DFT results

r2SCAN meta-GGA gives monoclinic InNZr4 (P2/m) a net moment of 0.00 μB per atom.

r2SCAN+rVV10 predicts that orthorhombic Mg2Se2TeZn (Imm2) has a net moment of 0.00 μB per atom.

r2SCAN meta-GGA predicts that Y7Co8O24 (Cm) has a net moment of 0.03 μB per atom.

HSE06 hybrid DFT gives orthorhombic calcium plumbate (Pbam) a net moment of 0.00 μB per atom.

r2SCAN+rVV10 gives trigonal Se (P3121) a net moment of 0.00 μB per atom.

r2SCAN meta-GGA gives CsBa7Ni9Ru3Zn4GeAs15 (Pmm2) a net moment of 0.02 μB per atom.

r2SCAN+rVV10 gives orthorhombic AcAgBaTe3 (Pnma) a net moment of 0.00 μB per atom.

r2SCAN+rVV10 gives PrClF2 (P21/m) (remark: 4f moments left out) a net moment of 0.00 μB per atom.

r2SCAN meta-GGA predicts that cubic BaNbO3 (P23) (remark: the magnetic order is undecided) has a net moment of 0.03 μB per atom.

r2SCAN meta-GGA predicts that K4Pd2GeSi9S24 (P4/n) has a net moment of 0.00 μB per atom.

r2SCAN meta-GGA gives cubic BiPtSe (P213) a net moment of 0.00 μB per atom.

r2SCAN meta-GGA gives monoclinic Ba4O7 (C2/m) a net moment of 0.00 μB per atom.

r2SCAN+rVV10 gives rhombohedral AcLi6Sb3 (R-3m) a net moment of 0.00 μB per atom.

r2SCAN meta-GGA predicts that Sc3TlB5 (P-3m1) has a net moment of 0.05 μB per atom.

r2SCAN+rVV10 gives orthorhombic BaGe2Nb2Sb2Ti (Fmmm) a net moment of 0.00 μB per atom.

r2SCAN meta-GGA predicts that SnSe2 (Pna21) has a net moment of 0.00 μB per atom.

HSE06 hybrid DFT gives orthorhombic Mn2O5Ti (Cmcm) a net moment of 0.00 μB per atom.

r2SCAN meta-GGA gives trigonal Al2GePd2 (P-3m1) a net moment of 0.00 μB per atom.

r2SCAN meta-GGA gives cubic C31Sc12Ta8Ti12 (Pm-3m) (remark: the magnetic order is undecided) a net moment of 0.02 μB per atom.

r2SCAN+rVV10 gives ZrOSe (R-3m) a net moment of 0.00 μB per atom.

r2SCAN meta-GGA gives orthorhombic Si2Y3 (Cmmm) (remark: the magnetic order is undecided) a net moment of 0.20 μB per atom.

r2SCAN meta-GGA predicts that rhombohedral Cu8Y (R-3m) has a net moment of 0.00 μB per atom.

r2SCAN meta-GGA predicts that monoclinic BiLaO4 (C2/c) has a net moment of 0.00 μB per atom.

r2SCAN+rVV10 predicts that hexagonal CrMo7Te28W6 (P-6) has a net moment of 0.00 μB per atom.